We ran G0W0@ωB97X-D3(BJ)//ωB97X-D3(BJ) on gaseous PhNMe2 (name: N,N-dimethylaniline) and found that its binding energy of the occupied level numbered 13 from the HOMO, degenerate sets counted once is 15.9 eV, its binding energy of the occupied level numbered 14 from the HOMO, degenerate sets counted once is 15.9 eV, its binding energy of the occupied level numbered 15 from the HOMO, degenerate sets counted once is 17.5 eV, its binding energy of the occupied level numbered 16 from the HOMO, degenerate sets counted once is 18.8 eV and its binding energy of the occupied level numbered 17 from the HOMO, degenerate sets counted once is 19.4 eV.
When gaseous OPh (name: phenoxyl radical) is calculated with G0W0@ωB97X-D3(BJ)//ωB97X-D3(BJ) (remark: not checked against measurements), the binding energy of the occupied level numbered 13 from the HOMO, degenerate sets counted once is 15.3 eV, the binding energy of the occupied level numbered 14 from the HOMO, degenerate sets counted once is 16.2 eV, the binding energy of the occupied level numbered 15 from the HOMO, degenerate sets counted once is 17.7 eV, the binding energy of the occupied level numbered 16 from the HOMO, degenerate sets counted once is 19.8 eV, the binding energy of the occupied level numbered 17 from the HOMO, degenerate sets counted once is 20.4 eV and the binding energy of the occupied level numbered 18 from the HOMO, degenerate sets counted once is 23.4 eV.
When gaseous S(OtBu)2 (name: bis(tert-butoxo)sulfur) is calculated with G0W0@ωB97X-D3(BJ)//ωB97X-D3(BJ), the binding energy of the occupied level numbered 13 from the HOMO, degenerate sets counted once is 15.7 eV, the binding energy of the occupied level numbered 14 from the HOMO, degenerate sets counted once is 16.0 eV, the binding energy of the occupied level numbered 15 from the HOMO, degenerate sets counted once is 16.6 eV, the binding energy of the occupied level numbered 16 from the HOMO, degenerate sets counted once is 17.7 eV and the binding energy of the occupied level numbered 17 from the HOMO, degenerate sets counted once is 19.0 eV.
We ran G0W0@ωB97X-D3(BJ)//ωB97X-D3(BJ) on gaseous RhCp(thf) (name: (cyclopentadienyl)(tetrahydrofuran)rhodium) (remark: not checked against measurements) and found that its binding energy of the occupied level numbered 13 from the HOMO, degenerate sets counted once is 13.0 eV, its binding energy of the occupied level numbered 14 from the HOMO, degenerate sets counted once is 13.2 eV, its binding energy of the occupied level numbered 15 from the HOMO, degenerate sets counted once is 13.2 eV, its binding energy of the occupied level numbered 16 from the HOMO, degenerate sets counted once is 14.6 eV, its binding energy of the occupied level numbered 17 from the HOMO, degenerate sets counted once is 15.2 eV and its binding energy of the occupied level numbered 18 from the HOMO, degenerate sets counted once is 16.2 eV.
We ran G0W0@ωB97X-D3(BJ)//ωB97X-D3(BJ) on gaseous HfBr(NMe2)2 (name: bromobis(dimethylamido)hafnium) (remark: not checked against measurements) and found that its binding energy of the occupied level numbered 13 from the HOMO, degenerate sets counted once is 15.6 eV, its binding energy of the occupied level numbered 14 from the HOMO, degenerate sets counted once is 15.7 eV, its binding energy of the occupied level numbered 15 from the HOMO, degenerate sets counted once is 16.2 eV, its binding energy of the occupied level numbered 16 from the HOMO, degenerate sets counted once is 20.1 eV, its binding energy of the occupied level numbered 17 from the HOMO, degenerate sets counted once is 22.8 eV and its binding energy of the occupied level numbered 18 from the HOMO, degenerate sets counted once is 23.1 eV.
When gaseous Au(PMe3) (name: (trimethylphosphine)gold) is calculated with G0W0@ωB97X-D3(BJ)//ωB97X-D3(BJ) (remark: not checked against measurements), the binding energy of the occupied level numbered 13 from the HOMO, degenerate sets counted once is 18.5 eV, the binding energy of the occupied level numbered 14 from the HOMO, degenerate sets counted once is 23.1 eV and the binding energy of the occupied level numbered 15 from the HOMO, degenerate sets counted once is 25.0 eV.
We ran G0W0@ωB97X-D3(BJ)//ωB97X-D3(BJ) on gaseous Ti(OMe)3(SMe) (name: (methanethiolato)trimethoxotitanium) (remark: not checked against measurements) and found that its binding energy of the occupied level numbered 13 from the HOMO, degenerate sets counted once is 22.0 eV, its binding energy of the occupied level numbered 14 from the HOMO, degenerate sets counted once is 23.5 eV and its binding energy of the occupied level numbered 15 from the HOMO, degenerate sets counted once is 30.2 eV.
When gaseous Ta(SiH3)Cl4 (name: tetrachloro(silyl)tantalum) is calculated with G0W0@ωB97X-D3(BJ)//ωB97X-D3(BJ) (remark: not checked against measurements), the binding energy of the occupied level numbered 13 from the HOMO, degenerate sets counted once is 25.0 eV and the binding energy of the occupied level numbered 14 from the HOMO, degenerate sets counted once is 25.6 eV.
We ran G0W0@ωB97X-D3(BJ)//ωB97X-D3(BJ) on gaseous GaMe(SMe) (name: (methanethiolato)(methyl)gallium) (remark: not checked against measurements) and found that its binding energy of the occupied level numbered 13 from the HOMO, degenerate sets counted once is 24.0 eV, its binding energy of the occupied level numbered 14 from the HOMO, degenerate sets counted once is 25.9 eV and its binding energy of the occupied level numbered 15 from the HOMO, degenerate sets counted once is 25.9 eV.
When gaseous IrCp(thf) (name: (cyclopentadienyl)(tetrahydrofuran)iridium) is calculated with G0W0@ωB97X-D3(BJ)//ωB97X-D3(BJ) (remark: not checked against measurements; a ground state's spin is unsure), the binding energy of the occupied level numbered 13 from the HOMO, degenerate sets counted once is 12.8 eV, the binding energy of the occupied level numbered 14 from the HOMO, degenerate sets counted once is 13.0 eV, the binding energy of the occupied level numbered 15 from the HOMO, degenerate sets counted once is 13.2 eV, the binding energy of the occupied level numbered 16 from the HOMO, degenerate sets counted once is 13.3 eV, the binding energy of the occupied level numbered 17 from the HOMO, degenerate sets counted once is 13.9 eV and the binding energy of the occupied level numbered 18 from the HOMO, degenerate sets counted once is 14.9 eV.
We ran G0W0@ωB97X-D3(BJ)//ωB97X-D3(BJ) on gaseous SnH2(OMe) (name: dihydrido(methoxo)tin) (remark: not checked against measurements) and found that its binding energy of the occupied level numbered 13 from the HOMO, degenerate sets counted once is 30.1 eV.
When gaseous cyclohexene is calculated with G0W0@ωB97X-D3(BJ)//ωB97X-D3(BJ) (remark: not checked against measurements), the binding energy of the occupied level numbered 13 from the HOMO, degenerate sets counted once is 20.3 eV, the binding energy of the occupied level numbered 14 from the HOMO, degenerate sets counted once is 23.6 eV and the binding energy of the occupied level numbered 15 from the HOMO, degenerate sets counted once is 26.1 eV.
We ran G0W0@ωB97X-D3(BJ)//ωB97X-D3(BJ) on gaseous Fe(OH)(Me-amd) (name: (N,N'-dimethylacetamidinato)(hydroxo)iron) (remark: not checked against measurements) and found that its binding energy of the occupied level numbered 13 from the HOMO, degenerate sets counted once is 11.7 eV, its binding energy of the occupied level numbered 14 from the HOMO, degenerate sets counted once is 11.8 eV, its binding energy of the occupied level numbered 15 from the HOMO, degenerate sets counted once is 12.0 eV, its binding energy of the occupied level numbered 16 from the HOMO, degenerate sets counted once is 12.9 eV, its binding energy of the occupied level numbered 17 from the HOMO, degenerate sets counted once is 13.2 eV and its binding energy of the occupied level numbered 18 from the HOMO, degenerate sets counted once is 13.7 eV.
We ran G0W0@ωB97X-D3(BJ)//ωB97X-D3(BJ) on gaseous MoF2(NH2) (name: amidodifluoromolybdenum) (remark: not checked against measurements) and found that its binding energy of the occupied level numbered 13 from the HOMO, degenerate sets counted once is 35.2 eV.
When gaseous Mn(allyl)2 (name: bis(allyl)manganese) is calculated with G0W0@ωB97X-D3(BJ)//ωB97X-D3(BJ) (remark: not checked against measurements; a ground state's spin is unsure), the binding energy of the occupied level numbered 13 from the HOMO, degenerate sets counted once is 12.9 eV, the binding energy of the occupied level numbered 14 from the HOMO, degenerate sets counted once is 13.0 eV, the binding energy of the occupied level numbered 15 from the HOMO, degenerate sets counted once is 13.0 eV, the binding energy of the occupied level numbered 16 from the HOMO, degenerate sets counted once is 13.2 eV, the binding energy of the occupied level numbered 17 from the HOMO, degenerate sets counted once is 13.3 eV and the binding energy of the occupied level numbered 18 from the HOMO, degenerate sets counted once is 13.4 eV.
We ran G0W0@ωB97X-D3(BJ)//ωB97X-D3(BJ) on gaseous Ru(dmpd) (name: (2,4-dimethylpentadienyl)ruthenium) (remark: not checked against measurements) and found that its binding energy of the occupied level numbered 13 from the HOMO, degenerate sets counted once is 12.7 eV, its binding energy of the occupied level numbered 14 from the HOMO, degenerate sets counted once is 13.4 eV, its binding energy of the occupied level numbered 15 from the HOMO, degenerate sets counted once is 14.0 eV, its binding energy of the occupied level numbered 16 from the HOMO, degenerate sets counted once is 14.5 eV, its binding energy of the occupied level numbered 17 from the HOMO, degenerate sets counted once is 15.1 eV and its binding energy of the occupied level numbered 18 from the HOMO, degenerate sets counted once is 15.8 eV.
We ran G0W0@ωB97X-D3(BJ)//ωB97X-D3(BJ) on gaseous SOF (name: fluorooxosulfur) (remark: not checked against measurements) and found that its binding energy of the occupied level numbered 13 from the HOMO, degenerate sets counted once is 23.1 eV, its binding energy of the occupied level numbered 14 from the HOMO, degenerate sets counted once is 33.1 eV, its binding energy of the occupied level numbered 15 from the HOMO, degenerate sets counted once is 33.7 eV and its binding energy of the occupied level numbered 16 from the HOMO, degenerate sets counted once is 38.6 eV.
When gaseous MoCp2Cl (name: chlorobis(cyclopentadienyl)molybdenum) is calculated with G0W0@ωB97X-D3(BJ)//ωB97X-D3(BJ) (remark: not checked against measurements), the binding energy of the occupied level numbered 13 from the HOMO, degenerate sets counted once is 14.0 eV, the binding energy of the occupied level numbered 14 from the HOMO, degenerate sets counted once is 14.1 eV, the binding energy of the occupied level numbered 15 from the HOMO, degenerate sets counted once is 14.3 eV, the binding energy of the occupied level numbered 16 from the HOMO, degenerate sets counted once is 17.8 eV, the binding energy of the occupied level numbered 17 from the HOMO, degenerate sets counted once is 18.2 eV and the binding energy of the occupied level numbered 18 from the HOMO, degenerate sets counted once is 18.5 eV.
When gaseous OsO2 (name: osmium dioxide) is calculated with G0W0@ωB97X-D3(BJ)//ωB97X-D3(BJ) (remark: not checked against measurements), the binding energy of the occupied level numbered 13 from the HOMO, degenerate sets counted once is 15.7 eV, the binding energy of the occupied level numbered 14 from the HOMO, degenerate sets counted once is 16.3 eV, the binding energy of the occupied level numbered 15 from the HOMO, degenerate sets counted once is 29.1 eV and the binding energy of the occupied level numbered 16 from the HOMO, degenerate sets counted once is 30.3 eV.
We ran G0W0@ωB97X-D3(BJ)//ωB97X-D3(BJ) on gaseous MoCp(CO)3 (name: tricarbonyl(cyclopentadienyl)molybdenum) (remark: not checked against measurements) and found that its binding energy of the occupied level numbered 13 from the HOMO, degenerate sets counted once is 18.1 eV, its binding energy of the occupied level numbered 14 from the HOMO, degenerate sets counted once is 18.1 eV, its binding energy of the occupied level numbered 15 from the HOMO, degenerate sets counted once is 18.1 eV, its binding energy of the occupied level numbered 16 from the HOMO, degenerate sets counted once is 18.2 eV, its binding energy of the occupied level numbered 17 from the HOMO, degenerate sets counted once is 18.3 eV and its binding energy of the occupied level numbered 18 from the HOMO, degenerate sets counted once is 18.5 eV.
When gaseous SiMe3(NEt2) (name: (diethylamino)trimethylsilane) is calculated with G0W0@ωB97X-D3(BJ)//ωB97X-D3(BJ), the binding energy of the occupied level numbered 13 from the HOMO, degenerate sets counted once is 16.9 eV and the binding energy of the occupied level numbered 14 from the HOMO, degenerate sets counted once is 19.2 eV.
When gaseous Zn(NEt2) (name: (diethylamido)zinc) is calculated with G0W0@ωB97X-D3(BJ)//ωB97X-D3(BJ) (remark: not checked against measurements), the binding energy of the occupied level numbered 13 from the HOMO, degenerate sets counted once is 15.8 eV, the binding energy of the occupied level numbered 14 from the HOMO, degenerate sets counted once is 16.7 eV, the binding energy of the occupied level numbered 15 from the HOMO, degenerate sets counted once is 16.8 eV, the binding energy of the occupied level numbered 16 from the HOMO, degenerate sets counted once is 16.8 eV, the binding energy of the occupied level numbered 17 from the HOMO, degenerate sets counted once is 19.2 eV and the binding energy of the occupied level numbered 18 from the HOMO, degenerate sets counted once is 20.1 eV.
When gaseous SnCp (name: (cyclopentadienyl)tin) is calculated with G0W0@ωB97X-D3(BJ)//ωB97X-D3(BJ) (remark: not checked against measurements), the binding energy of the occupied level numbered 13 from the HOMO, degenerate sets counted once is 26.7 eV.
We ran G0W0@ωB97X-D3(BJ)//ωB97X-D3(BJ) on gaseous CoF2(NH2) (name: amidodifluorocobalt) (remark: not checked against measurements) and found that its binding energy of the occupied level numbered 13 from the HOMO, degenerate sets counted once is 14.9 eV, its binding energy of the occupied level numbered 14 from the HOMO, degenerate sets counted once is 15.2 eV, its binding energy of the occupied level numbered 15 from the HOMO, degenerate sets counted once is 15.5 eV, its binding energy of the occupied level numbered 16 from the HOMO, degenerate sets counted once is 15.7 eV, its binding energy of the occupied level numbered 17 from the HOMO, degenerate sets counted once is 16.5 eV and its binding energy of the occupied level numbered 18 from the HOMO, degenerate sets counted once is 16.7 eV.